Cs2NaSnOF5 (I4mm) | r2SCAN + SOC | spin splitting of the valence band: 0.00 meV | conduction-electron spin splitting: 0.00 meV
HfLaSbO6 (P312) | r2SCAN + SOC | spin splitting of the valence band: 13 meV | VB spin-splitting coefficient α: 0.06 eV Å | conduction-electron spin splitting: 0.00 meV
SnBi2S4 (C2/m) | r2SCAN + SOC | spin splitting of the valence band: 0.00 meV | VB spin-splitting coefficient α: 0.00 eV Å | conduction-electron spin splitting: 0.00 meV | conduction-band spin-splitting coefficient α: 0.00 eV Å
AgYSe2 (P212121) | r2SCAN + SOC | spin splitting of the valence band: 0.00 meV | VB spin-splitting coefficient α: 0.15 eV Å | conduction-electron spin splitting: 5 meV | conduction-band spin-splitting coefficient α: 0.14 eV Å
SrMgSbF (P4/nmm) | r2SCAN + SOC | spin splitting of the valence band: 0.00 meV | VB spin-splitting coefficient α: 0.00 eV Å | conduction-electron spin splitting: 0.00 meV | conduction-band spin-splitting coefficient α: 0.00 eV Å
Al2Sr2GeO7 (P21) | r2SCAN + SOC | spin splitting of the valence band: 10 meV | VB spin-splitting coefficient α: 0.06 eV Å | conduction-electron spin splitting: 0.00 meV
WLiNa3O5 (P-1) | r2SCAN + SOC | spin splitting of the valence band: 0.00 meV | VB spin-splitting coefficient α: 0.00 eV Å | conduction-electron spin splitting: 0.00 meV | conduction-band spin-splitting coefficient α: 0.00 eV Å
HCl3 (P-1) | r2SCAN + SOC | spin splitting of the valence band: 0.00 meV | VB spin-splitting coefficient α: 0.00 eV Å | conduction-electron spin splitting: 0.00 meV | conduction-band spin-splitting coefficient α: 0.00 eV Å
TiCaNa2O4 (I-42m) | r2SCAN + SOC | spin splitting of the valence band: 0.00 meV | conduction-electron spin splitting: 0.00 meV
RbAgBrF (P-6m2) | r2SCAN + SOC | spin splitting of the valence band: 72 meV | conduction-electron spin splitting: 0.00 meV
C17H16N2O4 (P-1) | r2SCAN + SOC | spin splitting of the valence band: 0.00 meV | VB spin-splitting coefficient α: 0.00 eV Å | conduction-electron spin splitting: 0.00 meV | conduction-band spin-splitting coefficient α: 0.00 eV Å
BeCs2Br4 (Pnma) | r2SCAN + SOC | spin splitting of the valence band: 0.00 meV | VB spin-splitting coefficient α: 0.00 eV Å | conduction-electron spin splitting: 0.00 meV | conduction-band spin-splitting coefficient α: 0.00 eV Å
C5H9CdClN2S3 (P-1) | r2SCAN + SOC | spin splitting of the valence band: 0.00 meV | VB spin-splitting coefficient α: 0.00 eV Å | conduction-electron spin splitting: 0.00 meV | conduction-band spin-splitting coefficient α: 0.00 eV Å
Pa2PbO7 (R-3m) | r2SCAN + SOC | spin splitting of the valence band: 0.00 meV | VB spin-splitting coefficient α: 0.00 eV Å | conduction-electron spin splitting: 0.00 meV | conduction-band spin-splitting coefficient α: 0.00 eV Å
C4H6N4O4 (P-1) | r2SCAN + SOC | spin splitting of the valence band: 0.00 meV | VB spin-splitting coefficient α: 0.00 eV Å | conduction-electron spin splitting: 0.00 meV | conduction-band spin-splitting coefficient α: 0.00 eV Å
K3NbO2S2 (Fmm2) | r2SCAN + SOC | spin splitting of the valence band: 0.00 meV | conduction-electron spin splitting: 0.00 meV
elpasolite Cs2KScCl6 (Fm-3m) | r2SCAN + SOC | spin splitting of the valence band: 0.00 meV | VB spin-splitting coefficient α: 0.00 eV Å | conduction-electron spin splitting: 0.00 meV | conduction-band spin-splitting coefficient α: 0.00 eV Å
In2TlIO8 (Cmmm) | r2SCAN + SOC | spin splitting of the valence band: 0.00 meV | VB spin-splitting coefficient α: 0.00 eV Å | conduction-electron spin splitting: 0.00 meV | conduction-band spin-splitting coefficient α: 0.00 eV Å
Ti2BaO5 (Pnma) | r2SCAN + SOC | spin splitting of the valence band: 0.00 meV | VB spin-splitting coefficient α: 0.00 eV Å | conduction-electron spin splitting: 0.00 meV | conduction-band spin-splitting coefficient α: 0.00 eV Å
Ba2SbO2SI (P21/m) | r2SCAN + SOC | spin splitting of the valence band: 0.00 meV | VB spin-splitting coefficient α: 0.00 eV Å | conduction-electron spin splitting: 0.00 meV | conduction-band spin-splitting coefficient α: 0.00 eV Å
LiCuCl4 (P21/c) | r2SCAN + SOC | spin splitting of the valence band: 0.00 meV | VB spin-splitting coefficient α: 0.00 eV Å | conduction-electron spin splitting: 0.00 meV | conduction-band spin-splitting coefficient α: 0.00 eV Å
YAuOSe (P4/nmm) | r2SCAN + SOC | spin splitting of the valence band: 0.00 meV | VB spin-splitting coefficient α: 0.00 eV Å | conduction-electron spin splitting: 0.00 meV | conduction-band spin-splitting coefficient α: 0.00 eV Å
BaCe(AsO4)2 (P-3) | r2SCAN + SOC | spin splitting of the valence band: 0.00 meV | VB spin-splitting coefficient α: 0.00 eV Å | conduction-electron spin splitting: 0.00 meV | conduction-band spin-splitting coefficient α: 0.00 eV Å
Cu2PbCs2Br6 (C2/m) | r2SCAN + SOC | spin splitting of the valence band: 0.00 meV | VB spin-splitting coefficient α: 0.00 eV Å | conduction-electron spin splitting: 0.00 meV | conduction-band spin-splitting coefficient α: 0.00 eV Å
Na2KRb3Br6 (C2/m) | r2SCAN + SOC | spin splitting of the valence band: 0.00 meV | VB spin-splitting coefficient α: 0.00 eV Å | conduction-electron spin splitting: 0.00 meV | conduction-band spin-splitting coefficient α: 0.00 eV Å
hydrohalite (NaCl·2H2O) | r2SCAN + SOC | spin splitting of the valence band: 0.00 meV | VB spin-splitting coefficient α: 0.00 eV Å | conduction-electron spin splitting: 0.00 meV | conduction-band spin-splitting coefficient α: 0.00 eV Å
C12H10AgN5O3 (P-1) | r2SCAN + SOC | spin splitting of the valence band: 0.00 meV | VB spin-splitting coefficient α: 0.00 eV Å | conduction-electron spin splitting: 0.00 meV | conduction-band spin-splitting coefficient α: 0.00 eV Å
CsTaP2O8 (C2/m) | r2SCAN + SOC | spin splitting of the valence band: 0.00 meV | VB spin-splitting coefficient α: 0.00 eV Å | conduction-electron spin splitting: 0.00 meV | conduction-band spin-splitting coefficient α: 0.00 eV Å
CaMg2TeO6 (R3) | r2SCAN + SOC | spin splitting of the valence band: 8 meV | conduction-electron spin splitting: 0.00 meV
WSb2O6 (Aea2) | r2SCAN + SOC | spin splitting of the valence band: 0.00 meV | conduction-electron spin splitting: 130 meV | conduction-band spin-splitting coefficient α: 0.50 eV Å
SrAlSi5O2N7 (P1) | r2SCAN + SOC | spin splitting of the valence band: 0.00 meV | conduction-electron spin splitting: 0.00 meV
ScAuS2 (C2/c) | r2SCAN + SOC | spin splitting of the valence band: 0.00 meV | VB spin-splitting coefficient α: 0.00 eV Å | conduction-electron spin splitting: 0.00 meV | conduction-band spin-splitting coefficient α: 0.00 eV Å